DFT results

According to r2SCAN with semicore states, an O atom (bonded to 1 Ga and 2 Zn at 1.84 to 1.96 Å) in amorphous gallium zinc oxide with an atomic Ga:Zn ratio of 1:2 (non-defective cell, melt-quench realization 7) (remark: such values missed their lab check; a learned potential made the glass) has a ¹⁷O C_Q of -5.26 MHz.
At the LAK on r2SCAN geometries level, an O atom (neighbours Ga at 1.87 Å (which has 4 O), Ga at 1.97 Å (4 O), In at 2.27 Å (5 O), In at 2.47 Å (6 O); 1.48 Å from the defect) at an O vacancy (charge +2; the missing O was bonded to 3 Ga; nearest metals Ga at 1.6 Å, Ga at 2.0 Å, Ga at 2.1 Å, In at 2.9 Å and Ga at 3.6 Å) in amorphous indium gallium oxide with an atomic In:Ga ratio of 1:5 (remark: such values missed their lab check; a learned potential made the glass) shows a ¹⁷O C_Q of 4.62 MHz and an asymmetry parameter η of the electric field gradient tensor of 0.62.